Within DFT (r2SCAN), Al1 N1 (No. 216) (under (111)[11-2] shear, all other stress components relaxed) is found to have a stored elastic energy under 42% shear deformation of 262.5 meV per atom.
Within hybrid DFT (HSE06), a Hf atom (bonded to 5 O at 1.97 to 2.15 Å; 2.3 Å from the defect's centre; 3.0 Å into the amorphous HfO2 from the interface) at an O vacancy (charge +2; 3.2 Å into the amorphous HfO2 from the interface) in a stack of HfO₂ layer on the (001) surface of silicon (remark: one small model of the interface) is found to have a net charge on Hf from ground-state IAO population analysis of 1.59 e.
Within DFT-PBEsol, Al lattice sites left vacant at random in Al1 Nb3 (No. 223) (c = 6.2/100 per lattice site, or 25% relative to Al sites only) (remark: the lattice partly rebuilt itself on relaxing; not fully relaxed) is found to have a DOS at EF of 1.1 states/(eV atom).
The reaction O-Pd(acac)* + HCOOH → O-Pd(O2CH)* + Hacac (co-reactant's ligand exchange; following O-H* + Pd(acac)2 → O-Pd(acac)* + Hacac; the grafted Pd is bonded to one O and one OH of the surface) on α-cristobalite SiO₂(101) with a single-silanol surface concentration of 4.9 × 10¹⁴ cm⁻² (1.63 nm² supercell) was studied in rev-vdW-DF2//r2SCAN+rVV10 (remark: not checked against measurements), where its reactant adsorption energy (negative if bound) equals -0.82 eV, its overall reaction energy at the most favourable site found (isolated reactants → isolated products) equals 0.88 eV and its energy of the adsorbed products relative to the separated reactants, prior to desorption equals 0.45 eV.
CH₃OH(a) → CH₂OH(a) + H(a) on Ru(10-15) precovered with 1.2 2,3-dimethylbutadiene/nm² (1.69 nm² cell, dmbd: 2,3-dimethylbutadiene) was studied in rev-vdW-DF2, where its breaking C-H bond distance at the TS equals 1.44 angstrom, its ν_imag of the transition state (magnitude, slab frozen) equals 841 cm-1, its net adsorbate charge at the transition state from Bader analysis equals -0.14 e and its ZPE correction to the forward barrier equals -0.16 eV.
Within HSE06 on r2SCAN geometries, an O atom (bonded to 2 Ga and 1 Zn; 3.29 Å from the defect) at an O vacancy with one H 2.8 Å away (charge -1; as H on metal; the missing O was bonded to 1 In, 1 Ga and 2 Zn; the metals nearest to the vacant site are Ga at 1.5 Å, In at 1.8 Å, Zn at 2.7 Å, Zn at 2.9 Å and Zn at 3.0 Å) in amorphous In-Ga-Zn oxide (In:Ga:Zn = 3:1:2) (remark: such values missed their lab check; a learned potential made the glass; it may ionize in a larger cell; metals trap two of the electrons, and in HSE06 such forms are almost never as stable as charge +1) is found to have a ¹⁷O QCC (C_Q) of 5.42 MHz.
Within optB86b-vdW on r2SCAN geometries, sodium impurity atoms dissolved in Rh1 Si1 (No. 62) (rich limits from the elemental reference phases or the onset of spontaneous vacancy formation, neglecting secondary compound phases) (remark: the same calculation in r2SCAN missed its lab check; this route is in doubt) is found to have an activation energy for Si-vacancy-mediated diffusion at equilibrium under Rh-rich conditions, referenced to the most stable site of 2.14 eV and an activation energy for Si-vacancy-mediated diffusion at equilibrium under Si-rich conditions, referenced to the most stable site of 5.07 eV.
Within DFT (r2SCAN), O2 Ti1 (No. 136) (rutile type, shear system (010)[001], other stress components held at zero) (remark: past the first instability in r2SCAN) is found to have a minimum acoustic wave modulus ρv_min² (3.5% shear strain) of 45.5 GPa, a minimum acoustic wave modulus ρv_min² (7% shear strain) of 44.5 GPa, a minimum acoustic wave modulus ρv_min² (14% shear strain) of 40.3 GPa, a minimum acoustic wave modulus ρv_min² (21% shear strain) of 33.1 GPa and a minimum acoustic wave modulus ρv_min² (31.5% shear strain) of 9.8 GPa.
Within RPBE//rev-vdW-DF2, the reaction Al(CH3)2* → Al(CH3)* + CH3* on Al/Cu-terminated η2-CuAl(001) (axes b < c < a) (remark: this method puts whole depositions too far uphill) is found to have a reaction energy for separately adsorbed reactants and products of -0.40 eV.
vacant O site in amorphous Sn–Zn oxide (Sn:Zn = 1:1) was studied in HISS (remark: a learned potential made the glass; not checked against measurements; some of its traps are shallow in r2SCAN, and may ionise in a larger cell), where its standard deviation of the (+2/0) charge transition level over sites equals 0.40 eV, its std. dev. of ε(+2/0) across sites, each charge state taken after any hop to lower energy equals 0.34 eV and its site-to-site standard deviation of the ε(+2/0) charge-transition level, both charge states at the same site equals 0.28 eV.
One C atom captured by the Mo monovacancy in Al1 Mo3 (No. 223) (C adjacent to 4 Mo and 2 Al) was studied in DFT (r2SCAN) (remark: not checked against measurements), where its binding energy of interstitial carbon to the vacancy excluding ZPE (positive for attraction) equals 1.76 eV and its binding energy Eb between the vacancy and the C interstitial (zero-point vibrations included, positive if binding is favourable) equals 1.80 eV.
Within r2SCAN with half a core hole, an O atom (neighbours Ga at 1.86 Å (which has 3 O), In at 2.12 Å (5 O), In at 2.19 Å (5 O); 3.13 Å from the defect) at an O vacancy (charge 0; the missing O was bonded to 1 In, 1 Ga and 2 Zn; nearest metals Ga at 1.5 Å, In at 1.9 Å, Zn at 2.4 Å, Zn at 2.5 Å and Zn at 3.6 Å) in low-density amorphous InGaZnO₄ (5.24 g/cm³) (broadening = 1 eV, energy calibrated to expt. ZnO peak) (remark: not checked against measurements; a learned potential made the glass) is found to have an O K-edge absorption cross section at the 1st of 4 peaks of 1.00 Mb, an oxygen K-edge photoabsorption cross section at peak 2 of 4 of 0.78 Mb, an O K-edge NEXAFS cross section at the 3rd of 4 maxima of 0.76 Mb and an O K-edge absorption cross section at the 4th of 4 peaks of 0.82 Mb.
Within r2SCAN ΔSCF on r2SCAN+rVV10 geometries, a C atom (in C12H33HfN4; bonded to 3 H and N; one of 4 alike) of reacted Hf(NEtMe)4 (turned into C12H33HfN4 (with H from the slab, on O)) on amorphous HfO2 with 6.7 OH per nm² (coverage 0.42 per nm²) (remark: its lab check passed, but had no case like this; one small patch, and a learned potential made the glass; other products may be lower) is found to have a C 1s BE (vs. E_vac of the adsorbate-free surface, one-point calibration to experiment) of 289.60 eV.
the reaction SiBr3Cl* → SiBr2Cl* + Br* on Si-terminated hexagonal MoSi2(10-11) was studied in harmonic transition-state theory on RPBE//rev-vdW-DF2 (remark: the surface itself rearranges; the reactant is unbound in this method, so this means little), where its base-10 logarithm of the forward reaction rate constant in s⁻¹ at 200 °C equals 3.4, its base-10 logarithm of the forward reaction rate constant in s⁻¹ at 300 °C equals 5.1 and its base-10 logarithm of the forward reaction rate constant in s⁻¹ at 400 °C equals 6.2.
Within DD-PBE0 on HSE06 geometries, a W–Al defect pair (WHf–AlZr) in Hf1 O4 Zr1 (No. 7) (polar orthorhombic phase, Hf and Zr in alternate (001) planes, charge 0, spin 1/2, about C1 symmetry, nucleus: Hf with 7 O at 2.03 to 2.35 Å, 3.51 Å from the atom with the most spin) is found to have an atomic spin population (Voronoi partitioning) of 0.003 electrons.
An Y–Ge defect pair (YZr–GeZr) in baddeleyite (ZrO₂) (ground-state configuration in each charge state) was studied in hybrid DFT (HSE06) (remark: not checked against measurements), where its lowest principal value of the elastic dipole tensor for q = -1, EF = E_VBM (positive = expansive) equals -7.4 eV, its elastic dipole tensor, middle principal component, q = -1, EF at VBM, positive if the defect expands the lattice equals 2.2 eV and its highest principal component of the elastic dipole tensor, P_max (charge state -1, Fermi level at the valence band maximum, positive for expansion of the host) equals 10.4 eV.